Crystal & Space group & Theory & Shortest S–neighbor distance in the first coordination shell [Å] & Largest S–ligand distance in the first coordination shell [Å] \\
\hline
Mn$_{2}$SSe & C2/m, monoclinic & PBEsol & 2.509 & 2.544 \\
Cd$_{3}$STe$_{2}$ & Cm, monoclinic & r2SCAN & 2.555 & 2.634 \\
PtS$_{4}$Zr & P2/m, monoclinic & PBE+D3(BJ) & 2.423 & 2.553 \\
WSSe & Cm & PBE+D3(BJ) & 2.404 & 2.415 \\